Simulation summary

- AlH3–N(CH3)3 bond cleavage in adsorbed AlH3(N(CH3)3) on Mo(110) precovered by 14.3 Al/nm², giving AlH3* + N(CH3)3*, 1.12 nm² surface supercell: harmonic transition-state theory on RPBE//rev-vdW-DF2 (remark: may be too fast, as any rise to the separated fragments isn't counted) lg(k_fwd/s⁻¹) at 200 °C 9.3, lg(k_fwd/s⁻¹) at 300 °C 10.1, lg(k_fwd/s⁻¹) at 400 °C 10.7, reactive sticking coefficient at 300 °C (log10) -0.9